DFT results

When chalcopyrite CdSiAs<sub>2</sub> is calculated with r²SCAN, quasi-harmonic to first order, the c-axis CTE at room temperature (r2SCAN) is 0.7 10⁻⁶/K.
When tungstenite (WS<sub>2</sub>) [P6<sub>3</sub>/mmc, hexagonal] is calculated with r²SCAN+rVV10, quasi-harmonic to first order, the c-axis CTE at room temperature (r2SCAN) is 9.5 10⁻⁶/K.
As measured, CuAlO2 (delafossite, R-3m) has a linear thermal expansion coefficient of 4.1 10⁻⁶/K (along c). When 2H-CuAlO<sub>2</sub> [P6<sub>3</sub>/mmc, hexagonal] is calculated with r²SCAN, quasi-harmonic to first order, the c-axis CTE at room temperature (r2SCAN) is 2.1 10⁻⁶/K.
We ran r²SCAN, quasi-harmonic to first order on monoclinic BaMg<sub>2</sub>Si<sub>2</sub>O<sub>7</sub> [C2/c, monoclinic] and found that its c-axis CTE at room temperature (r2SCAN) is 6.6 10⁻⁶/K.
We ran r²SCAN, quasi-harmonic to first order on monoclinic TbMgB<sub>5</sub>O<sub>10</sub> [P2<sub>1</sub>/c, monoclinic] and found that its c-axis CTE at room temperature (r2SCAN) is 6.2 10⁻⁶/K.
When Si (Fd-3m) is measured, the linear thermal expansion coefficient is 2.6 10⁻⁶/K (diamond cubic, 300 K). We ran r²SCAN, quasi-harmonic to first order on Si-I and found that its c-axis CTE at room temperature (r2SCAN) is 2.9 10⁻⁶/K.
We ran r²SCAN, quasi-harmonic to first order on hexagonal Hf<sub>2</sub>ZrO<sub>3</sub> [P-62m, hexagonal] and found that its c-axis CTE at room temperature (r2SCAN) is 9.5 10⁻⁶/K.
When rhombohedral CaZr(BO<sub>3</sub>)<sub>2</sub> [R-3, rhombohedral] is calculated with r²SCAN, quasi-harmonic to first order, the c-axis CTE at room temperature (r2SCAN) is 14.0 10⁻⁶/K.